Calculated properties

We ran r2SCAN+rVV10 with HSE06 band edges on F_Te in Ag₂CdGeSe₂Te₂ [C2] (under the most favorable growth conditions for the defect) and found that its defect formation enthalpy with the Fermi energy at midgap is 1.30 eV.
When a (0 0 1)-oriented surface of InMg₄Sn₅ [P4/mmm] (top layer half a plane of In, then Sn) is calculated with r²SCAN, the out-of-plane displacement of outer indium atoms (positive away from the slab centre) is -0.25 Å.
We ran HSE on the Nb_Ti-V_Ti associate in anatase (O₂Ti) (remark: the host may rearrange around Nb_Ti–v_Ti(+2); the host may rearrange around v_Ti(0)) and found that its binding energy of the complex (positive means attraction) for Fermi level at the host's own trapped hole's level is 0.71 eV.
We ran HSE on K_Ba in Ba₂GaGeN [P2₁/m] (Wyckoff 2e, x = 0.19, y = 0.25, z = 0.38) and found that its ε(0/1-) − Ev is 0.00 eV and its Ec − ε(0/1-) is 0.38 eV.
We ran r²SCAN on a (1 0 0)-oriented surface of Mg₆MnS₈ [Fm-3m] (top layer S, then Mg₄S₂, from the bulk band edges) and found that its ionization energy is 5.7 eV.
When Nb_Zr in Ruddlesden-Popper Ba₂O₄Zr [I4/mmm] is calculated with HSE (remark: further charges may be stable), the ε(1+/0) − Ev is 3.73 eV and the Ec − ε(1+/0) is 0.88 eV.
When a (10-11)-oriented surface of CaO₆RhSr₃ [R-3c] (top layer Sr, then O and, on the other side, top layer O, then SrCa) is calculated with r²SCAN, the average surface formation energy is 1.24 J m-2 and the mean direction-averaged surface stress (tensile positive) is 0.2 N/m.
When the Ge_C-N_C associate in cubic diamond (C) is calculated with r²SCAN, the lowest energy found at a separation of 2.52 Å relative to the nearest-neighbor pair (charge state +1) is 1.19 eV, the lowest energy found at a separation of 2.95 Å relative to the nearest-neighbor pair (charge state +1) is 1.18 eV and the lowest energy found at a separation of 3.56 Å relative to the nearest-neighbor pair (charge state +1) is 1.18 eV.
We ran HSE on Hᵢ in rhombohedral perovskite GaLaO₃ and found that its ε(1+/1-) − Ev is 4.14 eV and its Ec − ε(1+/1-) is 1.33 eV.
When a (0 1 0)-oriented surface of CuHfS₃Tl [Cmcm] (top layer Tl, then 2 S, from the bulk band edges) is calculated with r²SCAN, the EA is 3.0 eV.
We ran r²SCAN on a random alloy of MgSi₀.₇₅Ge₀.₂₅N₂ [Pna2₁] and found that its average Si–N nearest-neighbor distance is 1.75 Å and its average Ge–N nearest-neighbor distance is 1.85 Å.
When O_F in AsF₆K [R-3m] is calculated with HSE, the ε(2+/1+) − Ev is 0.55 eV, the Ec − ε(2+/1+) is 7.41 eV, the ε(1+/0) − Ev is 1.54 eV, the Ec − ε(1+/0) is 6.42 eV, the ε(0/1-) − Ev is 4.77 eV and the Ec − ε(0/1-) is 3.19 eV.
We ran HSE on a (1 1 0)-oriented surface of MoNaO₅Sb [P2₁/c] (top layer Na, then O, from the bulk band edges) and found that its EA is 2.4 eV.
We ran r2SCAN with HSE06 band edges on Ba on K's site in KNaSmTaO5 [P4/nmm] (in the growth that favours it most) (remark: further charges may be stable) and found that its charge-state +1 formation energy (EF at the VB maximum) is -3.00 eV.
When the (001) surface of Ca2(O2)F2 [C2/m] (ending in F over Ca, from the bulk band edges) is calculated with HSE, the EA is 0.6 eV.
When B on Y's site in cubic Y2O3 [Ia-3] (site 8a at 0 0 0) is calculated with HSE, the E_ZPL (electron capture, initial charge +1) is 4.65 eV, the Franck–Condon shift for electron capture at charge +1 is 1.31 eV, the mean energy of the phonons coupled to electron capture by a center of charge +1 is 47 meV, the lower bound on the Huang–Rhys factor S for electron capture in charge state +1 is 27.9, the classical activation energy for non-radiative electron capture by a centre of charge +1 is 2.11 eV and the free-to-bound emission peak (radiative electron capture, initial q = +1) is 3.33 eV.
We ran r²SCAN on a (1 0 0)-oriented surface of GaPdY [Pnma] (top layer Ga, then Pd) and found that its workfunction is 4.4 eV.
We ran HSE on Sr on Cs's site in Cs2HfF6 [P-3m1] (remark: further charges may be stable) and found that its ε(1+/0) − Ev is 8.85 eV and its Ec − ε(1+/0) is 0.72 eV.
When La_Ca in Ba₂Bi₂Ca [Cmc2₁] is calculated with r2SCAN+rVV10 with HSE06 band edges, the ε(1+/0) − Ev is 1.34 eV and the Ec − ε(1+/0) is 0.02 eV.
We ran r2SCAN with HSE06 band edges on V_O in O₄SrY₂ [Fd-3m] (remark: further charges may be stable) and found that its unpaired-electron count n_unp at a net charge of +2 is 0.00, its unpaired-electron count n_unp at a net charge of +1 is 1 and its unpaired-electron count n_unp at a net charge of 0 is 0.00.
We ran r2SCAN with HSE06 band edges on CuLiO [I4/mmm] (remark: only lower bounds) and found that its p-type doping limit above the VBM is 0.08 eV and its n-type doping limit below the CBM is 0.42 eV.
When a (0 1 0)-oriented surface of N₂SeTe₂Y₄ [C2/m] (top layer N2SeTe2Y4, then N2SeTe2Y4) is calculated with r²SCAN, the calculated surface bandgap Eg is 0.27 eV.
When a (10-14)-oriented surface of NaNbS₂ [P6₃/mmc] (top layer S, then S and Na₂Nb₂) is calculated with r²SCAN, the isotropic part of the surface stress tensor (positive for tension) is 0.9 N/m.
When SnTeZr [P4/nmm] is calculated with r²SCAN, the minimum Sn–Sn interatomic distance is 2.90 Å and the dNN(Zr–Te) is 3.07 Å.
When a (0 1 0)-oriented surface of GdO₄Sr₂ [Pbam] (top layer O, then Sr) is calculated with r²SCAN, the workfunction is 4.3 eV.
We ran r2SCAN with HSE06 band edges on Fe_Sc in AlO₆ScTe [P-31c] and found that its unpaired-electron count n_unp at a net charge of +2 is 3, its unpaired-electron count n_unp at a net charge of 0 is 5, its unpaired-electron count n_unp at a net charge of -1 is 4 and its unpaired-electron count n_unp at a net charge of -3 is 4.
When Br on Se's site in orthorhombic Sb2Se3 [Pnma] (site 4c at 0.21 0.25 0.31) is calculated with HSE, the ε(1+/1-) − Ev is 1.25 eV and the Ec − ε(1+/1-) is 0.20 eV.
We ran HSE on F on O's site in LiTaO2 [P63/mmc] (remark: further charges may be stable) and found that its ε(1+/1-) − Ev is 1.48 eV and its Ec − ε(1+/1-) is 1.22 eV.
We ran HSE on N on O's site next to Y on La's site in hexagonal La2O3 [P-3m1] (remark: the host may rearrange around N_O–Y_La(+3); the host may rearrange around N_O–Y_La(+2)) and found that its ε(3+/2+) − Ev is 1.73 eV and its Ec − ε(3+/2+) is 3.58 eV.
When Nb_Hf in Ba₄Hf₃O₁₀ [I4/mmm] (at (0, 0, 0), Wyckoff 2a) is calculated with r2SCAN with HSE06 band edges, the unpaired-electron count n_unp at a net charge of +1 is 0.00, the unpaired-electron count n_unp at a net charge of 0 is 1 and the unpaired-electron count n_unp at a net charge of -1 is 2.
We ran r2SCAN+rVV10 on the (10-11) surface of SrCa2Bi2 [P-3m1] (ending in Ca over Bi) and found that its surface energy σ is 0.5 J m-2.
We ran r²SCAN on a (0 1 0)-oriented surface of CuO₈P₂Ti [P2₁/m] (top layer O, then O and CuTiP₂O₄) and found that its isotropic part of the surface stress tensor (positive for tension) is -0.1 N/m.